formula & space group & case & theory & average volume per atom [Å³/atom] \\
\hline
ordered Ba0.5Sr0.5Te & R-3m, rhombohedral & -1.5% [11-20] uniaxial strain & MACE-MPA-0 (machine-learned potential) & 40.7 \\
TiIrCoAl & F-43m, cubic & pressurized to 12 GPa & WC & 12.6 \\
Rh2Cu3 & I4/mmm, tetragonal & pressurized to 16 GPa & DFT (r2SCAN) & 11.7 \\
MgSc2C2 & P-3m1, trigonal & - & PET-OMat-S (machine-learned potential) & 13.5 \\
ScHfIr2 & I4/mmm, tetragonal & - & DFT (PBEsol) & 16.6 \\
MgCu2SiSeTe3 & Cm, monoclinic & biaxially strained by +1.5% in the (001) plane & hybrid DFT (HSE06) & 26.8 \\
Ni5Ag & P4/mmm & - & DFT (PBEsol) & 11.4 \\
KTlLi3I5 & Cm & - & hybrid DFT (HSE06) & 35.2 \\